Simulation summary

## HCl-induced splitting of NbO(OH)2-ONbO(OH)2 (Nb2O5 model cluster) at its Nb–O bond under aqueous conditions, microsolvated by 3 additional H2O, c(preassociated etchant) = 1 mol/L, entering ligand first adds to the metal center
r2SCAN-D4/SMD//B3LYP-D4 results
remark: this method missed its lab check; includes the metal's uptake of water; the metal may hold too few waters; forms with a further bridge, which can be much lower, were left out
ΔG of the reactant complex vs. separated reactants (25 °C): -37.6 kJ/mol
free energy of the Nb–Cl bond-forming transition state TS1 relative to the isolated reactants at 25 °C: -9.7 kJ/mol
ΔG(INT1) at 25 °C relative to separated reactants (scissile bond intact, incoming non-water ligand coordinated to the metal): -43.8 kJ/mol
ΔG(separated reactants → TS2) at 25 °C with 2 H transfers in TS2: 0.9 kJ/mol
Gibbs free energy change at 25 °C from the separated reactants to the second intermediate, with the bond intact and a new non-water ligand on the metal center: -16.7 kJ/mol
relative Gibbs energy of TS3 (Nb-O scission, 25 °C, separated reactants = 0): 7.7 kJ/mol

## bare Ru(0001), surface Ru atom (bonded to 9 Ru, and to O of the adsorbate; 0.1 Å above the adsorbate-free surface's top heavy atom) beside intact adsorbed SiMe3(OMe), coverage 0.99 per nm²
r2SCAN+rVV10 results
smallest bond length d(Ru–Ru): 2.61 angstrom
longest Ru–Ru bond: 2.73 angstrom
Ru–O bond length to the adsorbate: 2.33 angstrom

## SiF3CH3 on Si-terminated tetragonal MoSi2(112) in the presence of preadsorbed fluorine (14.5 × 10¹⁴ atoms/cm²), 1.24 nm² surface supercell
rev-vdW-DF2 results
remark: the surface itself rearranges; the layer rearranges into a lower form than its reference; an adsorbed state may be short-lived; may include a further rebuilding of the surface
carbon–hydrogen bond length in the adsorbate: 1.10 angstrom
carbon–silicon bond length in the adsorbate: 1.83 angstrom
maximum Si-F bond length within the adsorbate: 1.61 angstrom

## substitutional O at a lattice site 0.7 Å below the stepped Ir(211) surface, O shifts off the site during geometry optimization
r2SCAN+rVV10 on rescaled rev-vdW-DF2 geometries results
remark: the same calculation in rev-vdW-DF2 missed its lab check on pure metals; metastable, as the impurity lies over 1 eV lower away from the site
substitution energy of O for Ir (O referenced to gas-phase H2O minus H2, Ir to solid Ir): 2.18 eV
ΔE_seg (this site minus the equivalent site at 4.6 Å depth): -2.01 eV

## CC(O)C(O)O(ads) on Cu(111)
rev-vdW-DF2 results
adsorbate net charge from Bader charge analysis: -1.32 e
adsorption-induced work function change at a coverage of one adsorbate per 0.9 nm²: 1.11 eV
highest harmonic wavenumber of the adsorbate: 1647 1/cm

## P2* → 2 P* on Mo(321)
harmonic transition-state theory on optB88-vdW//rev-vdW-DF2 results
remark: the same calculation in rev-vdW-DF2 missed its lab check on barriers; no saddle, as the path falls straight to the products
log10(kf/s⁻¹) at 200 °C: 11.3
log10(kf/s⁻¹) at 300 °C: 11.5
log10(kf/s⁻¹) at 400 °C: 11.7
log10 of the reverse rate coefficient in s⁻¹ per surface site at 300 °C, for unit coverages of the reacting species: -1.6

## Mo5Si3 [I4/mcm, no. 140], ideal stoichiometry
RPBE + transition-state theory with r2SCAN vibrations results
remark: the same calculation in r2SCAN missed its lab check on diffusion in compounds; a lower path may exist
local Arrhenius slope −kB ∂ln D/∂(1/T) at 300 °C for net-transport, non-tracer D of Si within the basal plane: 5.13 eV
common logarithm of the basal-plane net-transport diffusivity (not the tracer value) of silicon in cm²/s at 100 °C: -68.9
common logarithm of the basal-plane net-transport diffusivity (not the tracer value) of silicon in cm²/s at 300 °C: -44.7
common logarithm of the basal-plane net-transport diffusivity (not the tracer value) of silicon in cm²/s at 400 °C: -38.0

## Al ad-cluster of 3 atoms on a freestanding MoS2 sheet one layer thick, lacking one in 16 of its top S atoms, most stable cluster geometry obtained, surface reaction not included
PBEsol results
remark: the same calculation in r2SCAN+rVV10 missed its lab check; a much lower form may have been missed; a cluster changed between flat and heaped in this method; the flat form isn't level
formation energy per atom relative to the bulk metal: 0.68 eV
per-atom atomization energy of the supported cluster, to free atoms and the bare surface: 3.13 eV

## F loss from WF2(OH)⁺ to give WF(OH)⁺ in the gas phase
ωB97M-V//ωB97X-D3(BJ) results
remark: not checked against measurements; a ground state's spin is unsure; spin-contaminated
dissociation energy D_0: 5.47 eV

## gas-phase reaction Ta(iBu)F4 → TaF4 + iBu
CCSD(T)//PBE0-D3(BJ) results
bond-breaking enthalpy at 298 K: 284.2 kJ/mol

## free-standing (100) slab of polar orthorhombic (Pca21) HfO2 with 6 cation layers, polar axis c, 1×2 cell, bare, doped with 2 N for O and 1 O vacancy per 51 Å² cell, dopants in the second cation layer
LDA on r2SCAN+rVV10 geometries results
remark: the same calculation in r2SCAN+rVV10 missed its lab check; the doped film is only metastable with the dopants in the middle
energy change on dopant segregation from the middle of the slab (negative if energetically preferred): -0.286 eV per N

## amorphous InGaZnO4 of low density (5.53 g/cm³), O atom (of a hydroxyl; neighbours Zn at 2.09 Å (which has 4 O), Ga at 2.11 Å (5 O), In at 2.15 Å (5 O); H at 0.993 Å; 0.99 Å from the defect) at interstitial H (charge +1; as a hydroxyl; nearest metals Zn at 2.5 Å, In at 2.6 Å, Zn at 2.6 Å, Ga at 2.7 Å and Zn at 2.9 Å), 1 eV broadening, energy scale calibrated to ZnO's measured peak
r2SCAN with half a core hole results
remark: such values missed their lab check; a learned potential made the glass; the structure isn't a minimum in HSE06; includes a lasting rearrangement of the glass
rising-edge energy at 0.25 Mb in the O K-edge absorption spectrum: 533.42 eV
intensity-weighted mean energy of the O K-edge absorption (528–548 eV): 540.15 eV
X-ray absorption peak energy Ep (O K edge, 1st of 3 peaks): 534.9 eV
energy of the 2nd of 3 maxima in the oxygen K-edge X-ray absorption spectrum: 539.1 eV
photon energy at the 3rd of 3 O K-edge absorption maxima: 541.5 eV

## clean TiN(100), reaction SiMe3(OMe) → C4H11OSi* + H* (by C-H scission, on the surface's metal atoms; SiMe3(OMe) = methoxytrimethylsilane), 1.16 nm² surface unit cell
optB88-vdW//r2SCAN+rVV10 results
remark: r2SCAN+rVV10 missed its lab check on barriers
activation barrier from the adsorbed state: 1.56 eV
transition-state energy relative to the separated reactants: 0.57 eV

## gas-phase dissociation ZnMe(iPr) → ZnMe + iPr
r2SCAN-D4//ωB97X-D3(BJ) results
remark: not checked against measurements
dissociation energy at 0 K: 2.41 eV

## hydroxylated α-Al2O3(0001) slab carrying 15.3 bridging OH groups per square nanometer of surface, N atom (in C4H13N2Si; bonded to 2 C and Si; accepting an H bond from O; one of 2 alike) of the adsorbed product of the step O-H* + SiH(NMe2)3 → O-SiH(NMe2)2* + HNMe2, 0.73 nm⁻² coverage
r2SCAN+rVV10 results
remark: the product may have lower forms
N–C bond length: 1.46 angstrom
N–Si bond length: 1.76 angstrom
r(H···A) as hydrogen-bond acceptor from O–H: 1.80 angstrom
z coordinate relative to the highest non-hydrogen atom of the slab without adsorbate: 2.4 angstrom

## β-ZrF4 (100) surface, reaction Zr* + 4 F* + 4 Al(CH3)3(g) → Zr vacancy + Zr(CH3)4(g) + 4 AlF(CH3)2(g) at a top Zr atom (originally bonded to 6 F), surface unit cell of 1.54 nm²
HSE06-D3(BJ)//r2SCAN+rVV10 results
remark: r2SCAN+rVV10 missed its lab check on which materials etch
overall reaction energy per atom removed: 4.46 eV